{"formula": "trisilylamine adsorbed on bare C54-TiSi2(001)", "case": "coverage 0.64 per nm², intact", "xc": "r2SCAN+rVV10", "remark": "the thin slab distorts; the surface is metastable, as it has a lower form; at best metastable, as a reacted form is lower in r2SCAN+rVV10; a bond of the surface opens", "minimum Si-Ti distance between adsorbate Si and surface Ti [angstrom]": 2.63, "shortest adsorbate Si–surface Si bond length [angstrom]": 2.46, "minimum H-Ti distance between adsorbate H and surface Ti [angstrom]": 1.88, "largest Δr(Si–H) upon adsorption [angstrom]": 0.212, "largest Δr(Si–N) upon adsorption [angstrom]": 0.070}
{"formula": "Si3H8 adsorbed on Si-terminated TiSi(210) (axes b < c < a)", "xc": "rev-vdW-DF2", "remark": "an adsorbate has partly split", "nearest surface Ti distance from adsorbate Si [angstrom]": 2.64, "shortest bond from adsorbate Si to surface Si [angstrom]": 2.84, "nearest surface Ti distance from adsorbate H [angstrom]": 1.87, "longest silicon-hydrogen bond length in the adsorbate [angstrom]": 1.61, "d_max(Si-Si) within the adsorbate [angstrom]": 2.69}
{"formula": "Si2H6 adsorbed on bare Ti(0001)", "case": "coverage 0.84 per nm², reacted: split into Si2H2 (on Ti) and 4 × H (on Ti), 4 Si-H bonds opened", "xc": "RPBE", "remark": "may include a change of the slab's magnetic state; the slab's magnetism is unchecked", "minimum Si-Ti distance between adsorbate Si and surface Ti [angstrom]": 2.48}